When Si–N bond scission by aqueous HF/H3PO4 in the SiN_x model cluster Si(NH2)F2-NHSiH3 (3 further explicit waters, etchant at 1 mol/L, its parts already together, associative path) is calculated with PBE0-D3(BJ)/SMD//B3LYP-D4 (remark: this method missed its lab check; probably overstates the barrier, as another protonated group would leave first; ωB97M-V's Si-N barriers are far below those from measured etch rates), the maximum Gibbs energy rise from the reactants or any minimum to a later transition state at 25 °C is 82.3 kJ mol⁻¹ and the base-10 logarithm of the per-bond Eyring rate in s⁻¹ at 25 °C and a pre-associated etchant concentration of 1 mol L⁻¹ is -1.6. We ran r²SCAN-D4/SMD//B3LYP-D4 on the aqueous cleavage of the Si-Si bond of SiF-Si at a corner of a ten-atom cage cut from silicon and capped with H, as on a (111) face (a cluster model of silicon) by water (helped by H3PO4) (3 further explicit waters, etchant at 1 mol/L, an alternative to the lowest path found, associative path) (remark: this method missed its lab check; rough, as a constrained structure stands in for a saddle) and found that its maximum Gibbs energy rise from the reactants or any minimum to a later transition state at 25 °C is 104.7 kJ mol⁻¹. We ran ωB97M-V/SMD//B3LYP-D4 on the aqueous oxidation of the Si-Si bond of Si(OH)3-SiH2BH3⁻ (a cluster model of boron-doped silicon) by HO2⁻ (3 further explicit waters, etchant at 1 mol/L, multistep oxidation) (remark: this method missed its lab check; continuum solvation is poor at so high a charge) and found that its maximum Gibbs energy rise from the reactants or any minimum to a later transition state at 25 °C is 52.5 kJ mol⁻¹, its log10 of the Eyring rate constant per bond (s⁻¹) at 25 °C and 1 M etchant is 3.6 and its common logarithm of the per-bond second-order rate constant k2 in L mol⁻¹ s⁻¹ (Eyring theory, 25 °C, infinite dilution) is 3.6. When the oxidative attack of ClO⁻ on the Si–Si bond of the SiH(SiH3)(OH)–SiH3 cluster model of Si in water (3 further explicit waters, etchant at 1 mol/L, an alternative to the lowest path found, multistep oxidation) is calculated with r²SCAN-D4/SMD//B3LYP-D4 (remark: this method missed its lab check; only the oxidant's O transfer was searched, and its Cl transfer may be much faster), the maximum Gibbs energy rise from the reactants or any minimum to a later transition state at 25 °C is 34.7 kJ mol⁻¹. When the aqueous oxidation of the Ga-P bond of Ga(OH)2(H2O)-PH2 (a cluster model of GaP) by H2O2 (6 further explicit waters, etchant at 1 mol/L, multistep oxidation) is calculated with LC-ωPBE-D3(BJ)/SMD//B3LYP-D4 (remark: this method missed its lab check; the metal has fewer neighbors than in many solids, so may react far more easily than its film; the metal may hold too few waters; ωB97M-V's barriers on metals are below measured ones), the maximum Gibbs energy rise from the reactants or any minimum to a later transition state at 25 °C is 116.0 kJ mol⁻¹ and the log10 of the Eyring rate constant per bond (s⁻¹) at 25 °C and 1 M etchant is -7.5. We ran LC-ωPBE-D3(BJ)/SMD//B3LYP-D4 on the aqueous cleavage of the Sn-O bond of Sn(OH)3-OSn(OH)2CH3 (a cluster model of a tin-oxo resist) by H3PO4 (3 further explicit waters, etchant at 1 mol/L, a path on which the metal first binds the new group) (remark: this method missed its lab check; rough, as its top isn't a saddle; the metal has fewer neighbors than in many solids, so may react far more easily than its film; the metal may hold too few waters; ωB97M-V's barriers on metals are below measured ones; forms with a further bridge, which can be much lower, were left out) and found that its maximum Gibbs energy rise from the reactants or any minimum to a later transition state at 25 °C is 43.2 kJ mol⁻¹ and its log10 of the Eyring rate constant per bond (s⁻¹) at 25 °C and 1 M etchant is 5.2. We ran ωB97M-V/C-PCM//B3LYP-D4 on Si–O bond cleavage in Si(OSiH3)F2-OSiH3 (a cluster model of SiO2) by F⁻ in aqueous solution (2 further explicit waters, etchant at 1 mol/L, associative path) (remark: this method missed its lab check) and found that its maximum Gibbs energy rise from the reactants or any minimum to a later transition state at 25 °C is 62.2 kJ mol⁻¹ and its log10 of the Eyring rate constant per bond (s⁻¹) at 25 °C and 1 M etchant is 1.9. We ran ωB97M-V/SMD//B3LYP-D4 on the H2SO4-facilitated splitting of the Si–N linkage of Si(NHSiH3)2F-NHSiH3 (a molecular model of silicon nitride) by water in aqueous media (3 further explicit waters, etchant at 1 mol/L, its parts already together, an alternative to the lowest path found, associative path) (remark: this method missed its lab check; rough, as a constrained structure stands in for a saddle; ωB97M-V's Si-N barriers are far below those from measured etch rates) and found that its maximum Gibbs energy rise from the reactants or any minimum to a later transition state at 25 °C is 40.3 kJ mol⁻¹. We ran ωB97M-V/C-PCM//B3LYP-D4 on the aqueous cleavage of the Si-Ge bond of Si(OH)-Ge at a corner of a ten-atom cage cut from silicon and capped with H, as on a (111) face, with Si elsewhere (a cluster model of SiGe) by HF2⁻ (3 further explicit waters, etchant at 1 mol/L, associative path) (remark: this method missed its lab check; rough, as its top isn't a saddle; ωB97M-V's barriers for Ge and SiGe are far above those from measured etch rates) and found that its maximum Gibbs energy rise from the reactants or any minimum to a later transition state at 25 °C is 51.3 kJ mol⁻¹ and its log10 of the Eyring rate constant per bond (s⁻¹) at 25 °C and 1 M etchant is 3.8. We ran r²SCAN-D4/SMD//B3LYP-D4 on aqueous-phase scission of the silicon–oxygen bond in SiH(GeH3)2-OH (a molecular model for SiGe) by HF (3 further explicit waters, etchant at 1 mol/L, associative path) (remark: this method missed its lab check) and found that its maximum Gibbs energy rise from the reactants or any minimum to a later transition state at 25 °C is 49.9 kJ mol⁻¹ and its log10 of the Eyring rate constant per bond (s⁻¹) at 25 °C and 1 M etchant is 4.0. We ran ωB97M-V/SMD//B3LYP-D4 on the aqueous cleavage of the Si-Si bond of Si(SiH3)3-SiH3 (a cluster model of silicon) by acid hydrolysis with H3O⁺ (3 further explicit waters, etchant at 1 mol/L, an alternative to the lowest path found, direct path with no adduct) (remark: this method missed its lab check; probably too high, as the hydronium must stay beside the bond) and found that its maximum Gibbs energy rise from the reactants or any minimum to a later transition state at 25 °C is 215.9 kJ mol⁻¹. We ran ωB97M-V/C-PCM//B3LYP-D4 on Si-Si bond cleavage in SiF3-SiH2F (a cluster model of silicon) by HF2⁻ in aqueous solution (3 further explicit waters, etchant at 1 mol/L, an alternative to the lowest path found, associative path) (remark: this method missed its lab check) and found that its maximum Gibbs energy rise from the reactants or any minimum to a later transition state at 25 °C is 69.1 kJ mol⁻¹.